{"compound": "Ti2Zr2N3", "space_group": "C2/m, monoclinic", "method": "PBEsol", "remark": "without LO-TO splitting", "top zone-centre optical mode [cm⁻¹]": 583}
{"compound": "MgLaAl2", "space_group": "P4/mmm, tetragonal", "method": "MACE-MPA-0 (machine-learned potential)", "remark": "without LO-TO splitting", "top zone-centre optical mode [cm⁻¹]": 226}